Calculated properties

W in place of Zr at the 180° domain wall on (010) in polar orthorhombic (Pca21) ZrO2, with the tetragonal pattern reversed and the polar layers in register, which is locally Pbca, charge +2, defect at (0, 0, 0) of the non-polar parent's cell, one defect per 54 Å² of wall, wall moving with oxygen crossing the cation plane by PBEsol on r2SCAN+rVV10 geometries (remark: not checked against measurements; uncorrected for its images' field, which can attract the wall) → activation energy of the single wall step that crosses the defect, taken in the easier direction 0.839 eV, activation energy for the domain wall to step through the defect (harder direction) 0.852 eV, largest overall uphill energy for the domain wall to get past the defect, easier of the two directions 0.924 eV, E_a for domain-wall motion past the defect (overall, hard direction) 0.926 eV
substitutional Sc on the Al site at the 180° domain wall lying in the (21-30) plane of wurtzite AlN, inversion domain boundary (IDB*) stepping via migration of its kinks, kink spacing 2½ cells, +2% biaxial strain normal to the polar axis, q = 0, 82 Å² of wall per defect by PBEsol on r2SCAN+rVV10 geometries (remark: not checked against measurements) → activation energy of the single wall step that crosses the defect, taken in the easier direction 0.591 eV, activation energy for the domain wall to step through the defect (harder direction) 0.598 eV, largest overall uphill energy for the domain wall to get past the defect, easier of the two directions 0.882 eV, E_a for domain-wall motion past the defect (overall, hard direction) 0.928 eV, barrier to domain-wall motion in the defect-free reference, same wall area 0.752 eV
Si in place of Zn at the 180° domain wall on (21-30) in wurtzite ZnO, an IDB* with a kink every 2½ cells, whose step moves those kinks, charge +2, one defect per 89 Å² of wall by PBEsol on r2SCAN+rVV10 geometries (remark: not checked against measurements; uncorrected for its images' field, which can attract the wall) → activation energy of the single wall step that crosses the defect, taken in the easier direction 0.741 eV, activation energy for the domain wall to step through the defect (harder direction) 0.750 eV, largest overall uphill energy for the domain wall to get past the defect, easier of the two directions 0.741 eV, E_a for domain-wall motion past the defect (overall, hard direction) 0.859 eV
Nb in place of Hf at the 180° domain wall on (010) in polar orthorhombic (Pca21) HfO2, with the tetragonal pattern kept and the polar layers in register, charge +1, defect at (0, 0, 0) of the non-polar parent's cell, one defect per 53 Å² of wall, wall moving with oxygen staying in its cation tetrahedron by LDA on r2SCAN+rVV10 geometries (remark: not checked against measurements; uncorrected for its images' field, which can attract the wall) → activation energy of the single wall step that crosses the defect, taken in the easier direction 0.325 eV, activation energy for the domain wall to step through the defect (harder direction) 0.339 eV, largest overall uphill energy for the domain wall to get past the defect, easier of the two directions 0.384 eV, E_a for domain-wall motion past the defect (overall, hard direction) 0.386 eV
Yb in place of Li at the 180° domain wall on (11-20) in R3c LiNbO3, the Y wall, charge +2, defect at (0.25, 0.25, 0.25) of the non-polar parent's rhombohedral cell, one defect per 82 Å² of wall by HSE06 on r2SCAN+rVV10 geometries (remark: not checked against measurements; uncorrected for its images' field, which can attract the wall) → activation energy of the single wall step that crosses the defect, taken in the easier direction 0.200 eV, activation energy for the domain wall to step through the defect (harder direction) 0.204 eV, largest overall uphill energy for the domain wall to get past the defect, easier of the two directions 0.286 eV, E_a for domain-wall motion past the defect (overall, hard direction) 0.315 eV
substitutional Y on the Al site at the 180° domain wall lying in the (10-10) plane of wurtzite AlN, zigzag inversion domain wall IDB*, defect charge 0, one defect in every 93 Å² of wall plane, wall held planar throughout its motion by r2SCAN+rVV10 (remark: not checked against measurements) → activation energy of the single wall step that crosses the defect, taken in the easier direction 3.250 eV, activation energy for the domain wall to step through the defect (harder direction) 3.400 eV, largest overall uphill energy for the domain wall to get past the defect, easier of the two directions 3.339 eV, E_a for domain-wall motion past the defect (overall, hard direction) 3.400 eV, barrier to domain-wall motion in the defect-free reference, same wall area 3.109 eV
substitutional cerium at the Hf site in the 180° polarization domain wall lying on (010) in Pca2_1 HfO2, defect of charge 0 at (0, 0, 0) in paraelectric parent coordinates, one per 53 Å² of Pbca-like wall, tetragonal pattern inverted, polar layers unshifted, oxygen traversing the cation plane as the wall advances by r2SCAN on r2SCAN+rVV10 geometries (remark: not checked against measurements) → activation energy of the single wall step that crosses the defect, taken in the easier direction 0.925 eV, activation energy for the domain wall to step through the defect (harder direction) 0.974 eV, largest overall uphill energy for the domain wall to get past the defect, easier of the two directions 0.956 eV, E_a for domain-wall motion past the defect (overall, hard direction) 0.974 eV, barrier to domain-wall motion in the defect-free reference, same wall area 0.856 eV
substitutional hafnium at the Zr site in the 180° polarization domain wall lying on (100) in Pca2_1 Hf0.5Zr0.5O2, with the tetragonal pattern reversed and the polar layers in register, cations ordered in planes that alternate along c, charge 0, defect at (0.5, 0, 0.5) of the non-polar parent's cell, one defect per 51 Å² of wall, wall moving with oxygen crossing the cation plane by LDA on r2SCAN+rVV10 geometries (remark: not checked against measurements) → activation energy of the single wall step that crosses the defect, taken in the easier direction 0.128 eV, activation energy for the domain wall to step through the defect (harder direction) 0.147 eV, largest overall uphill energy for the domain wall to get past the defect, easier of the two directions 0.157 eV, E_a for domain-wall motion past the defect (overall, hard direction) 0.160 eV, barrier to domain-wall motion in the defect-free reference, same wall area 0.138 eV
a proton bound to O at the 180° domain wall on (010) in polar orthorhombic (Pca21) ZrO2, with the tetragonal pattern kept and the polar layers in register, charge +1, defect at (0.25, 0.25, 0.25) of the non-polar parent's cell, 4-fold O site, one defect per 54 Å² of wall, wall moving with oxygen staying in its cation tetrahedron by r2SCAN+rVV10 (remark: not checked against measurements; the proton changes its anion as the wall passes; a lower form on the path isn't counted; a well on the path isn't counted; uncorrected for its images' field, which can attract the wall; the defect changes its form as the wall passes) → activation energy of the single wall step that crosses the defect, taken in the easier direction 0.709 eV, activation energy for the domain wall to step through the defect (harder direction) 0.709 eV
polar orthorhombic Pca2₁ Hf0.5Zr0.5O2 with La on an Hf site paired with a vacant O site at the 180° domain wall on (010), Pbca-type DW (tetragonal-mode reversal, no polar-layer shift), alternating (001) cation planes, charge state +1, complex at (0, 0, 0) and (-0.25, -0.25, -0.25) of the nonpolar parent, 3-coordinate O site, 53 Å² of DW per complex, DW migration with O crossing the cation plane by LDA on r2SCAN+rVV10 geometries (remark: not checked against measurements; uncorrected for its images' field, which can attract the wall) → activation energy of the single wall step that crosses the defect, taken in the easier direction 0.584 eV, activation energy for the domain wall to step through the defect (harder direction) 1.789 eV, largest overall uphill energy for the domain wall to get past the defect, easier of the two directions 0.855 eV, E_a for domain-wall motion past the defect (overall, hard direction) 2.079 eV
substitutional zirconium at the Hf site in the 180° polarization domain wall lying on (100) in Pca2_1 HfO2, with the tetragonal pattern reversed and the polar layers in register, charge 0, defect at (0, 0, 0) of the non-polar parent's cell, one defect per 51 Å² of wall, wall moving with oxygen crossing the cation plane by r2SCAN+rVV10 (remark: not checked against measurements) → activation energy of the single wall step that crosses the defect, taken in the easier direction 0.084 eV, activation energy for the domain wall to step through the defect (harder direction) 0.108 eV, largest overall uphill energy for the domain wall to get past the defect, easier of the two directions 0.133 eV, E_a for domain-wall motion past the defect (overall, hard direction) 0.139 eV, barrier to domain-wall motion in the defect-free reference, same wall area 0.097 eV
vacancy of oxygen at the 180-degree domain wall on (010) in polar orthorhombic (Pca21) HfO2, with the tetragonal pattern reversed and the polar layers in register, which is locally Pbca, charge 0, defect at (0.25, 0.75, 0.25) of the non-polar parent's cell, 3-fold O site, one defect per 53 Å² of wall, wall moving with oxygen staying in its cation tetrahedron by r2SCAN on r2SCAN+rVV10 geometries (remark: not checked against measurements) → activation energy of the single wall step that crosses the defect, taken in the easier direction 1.824 eV, activation energy for the domain wall to step through the defect (harder direction) 1.881 eV, largest overall uphill energy for the domain wall to get past the defect, easier of the two directions 2.076 eV, E_a for domain-wall motion past the defect (overall, hard direction) 2.076 eV, barrier to domain-wall motion in the defect-free reference, same wall area 2.063 eV